Simulation summary

According to DFT (r2SCAN), a Ga atom (neighbours O at 1.87, 1.89, 1.93 and 2.01 Å; H at 1.71 Å; nearest metal Zn at 2.75 Å; 1.71 Å from the defect) at an O vacancy holding one H (charge +1; as H on metal; the missing O was bonded to 1 In, 1 Ga and 2 Zn; nearest metals Zn at 1.7 Å, Zn at 1.8 Å, Ga at 2.1 Å, In at 3.0 Å and Zn at 3.2 Å) in amorphous InGaZnO4 generated with a cooling rate of 3 K/ps (remark: such values missed their lab check; a learned potential made the glass; includes a lasting rearrangement of the glass) has a nuclear quadrupole coupling constant C_Q of ⁷¹Ga of 17.1 MHz and an electric-field-gradient (EFG) asymmetry η of 0.30. According to HSE06-D3(BJ)//r2SCAN+rVV10, the etch step (*Si)SiF3 + *Si-F → *Si-*Si + SiF4(g) (SiF4 leaving, with a neighbour's F; once the site has reacted with 2 F2) on (110) surface of silicon with every outermost atom terminated by a single fluorine atom (1.25 nm² cell) (remark: r2SCAN+rVV10 missed its lab check on barriers; a higher saddle may lie on the way; may include the relief of strain in an etched pit; the saddle covers only a later part of the step; the saddle covers only part of the step) has a reverse activation energy relative to the adsorbed products of 2.27 eV. At the optB88-vdW//rev-vdW-DF2 level, the elementary step CH2NC(CH3)NCH* → CHNC(CH3)NCH* + H* at the Al/Co-terminated (110) surface of CoAl (remark: the same calculation in rev-vdW-DF2 missed its lab check) shows a forward barrier Ea,fwd, referenced to the adsorbed reactant of 0.41 eV. According to r2SCAN+rVV10, MoOCl4 adsorbed on amorphous SiO2 with 4.1 F per nm² (coverage 0.69 per nm², intact) (remark: one small patch, and a learned potential made the glass; the surface is metastable, as it has a lower form; at best metastable, as a reacted form is lower in r2SCAN+rVV10) has an adsorption-induced deformation energy of the surface of 0.03 eV, a molecular deformation energy on adsorption of 0.00 eV, an interaction energy of the deformed adsorbate and surface of -0.73 eV, a ΔEc,nl on adsorption (nonlocal dispersion term) of -0.53 eV, a ΔZPVE upon adsorption of 0.02 eV and a highest adsorbate harmonic frequency of 1057 cm^-1. At the transition-state theory on RPBE//r2SCAN+rVV10 level, the reaction C2H5* → H* + C2H4(g) (β-hydride elimination; the group's β H atom goes to a surface Ge atom that is two bonds from its site) at the two atoms of one dimer (Ge-C2H5 and Ge-H) on otherwise clean Si(001)-2×1, with its top layer of Ge (2.36 nm² cell) (remark: not checked against measurements; a spin crossing wasn't calculated; a state with two lone dangling bonds may have a lower, spin-polarized form; the products lie above the transition state) shows a lg(k/s⁻¹) at 400 °C of 1.4, a lg(k/s⁻¹) at 600 °C of 4.2, a lg(k/s⁻¹) at 800 °C of 5.9 and a lg(k/s⁻¹) at 1000 °C of 7.2. According to DFT (r2SCAN), an In atom (with a share of the trapped electrons; neighbours O at 2.02, 2.11, 2.12 and 2.19 Å; nearest metal Zn at 2.96 Å; 2.21 Å from the defect) at an O vacancy holding one H (charge -1; as H on metal; the missing O was bonded to 3 In and 1 Ga; nearest metals Ga at 1.6 Å, In at 2.2 Å, In at 2.4 Å, In at 2.5 Å and Ga at 3.4 Å) in amorphous In-Ga-Zn-O (In:Ga:Zn = 2:1:2) (remark: a learned potential made the glass; the structure isn't a minimum in HSE06; it may ionize in a larger cell; metals trap two of the electrons, and in HSE06 such forms are almost never as stable as charge +1) has a change in atomic-sphere s occupancy Δns (same atom, with the defect minus without) of 0.05. At the B3LYP-D4/C-PCM level, the intermediate in the aqueous cleavage of the Si-O bond of Si(OSi(OH)3)(OH)2-OSi(OH)3 (a cluster model of SiO2) by H3PO4 (3 further explicit waters, etchant at 1 mol/L, associative path; at this point: adduct) shows a Si–O(leaving group) distance of 1.649 Å. At the transition-state theory on ωB97M-V//r2SCAN+rVV10 level, the reaction O-[C4H12NSi]* + HfCl4 → O-HfCl3* + [C4H12NSi]Cl* at a full inhibitor layer of (dimethylamino)trimethylsilane (bound by SiMe3(NMe2) → SiC4H12N* + CH3*; 0.9 per nm²) on bare amorphous Al2O3 (1.11 nm² cell, gas at 10 Pa) (remark: not checked against measurements; from a constrained structure, not a true saddle; one patch of a glass that a learned potential made; with estimated vibrations) shows a log10 of the first-order rate constant for reaction of the adsorbed species, in s⁻¹, at 250 °C of -11.2.